Computed values

a (110)-oriented zinc-blende boron phosphide surface (7.9-Å-thick slab) was studied in LDA (VWN), where its theoretical bandgap energy equals 0.37 eV. Experiment gives bulk BP (F-43m) a band gap of 2.1 eV.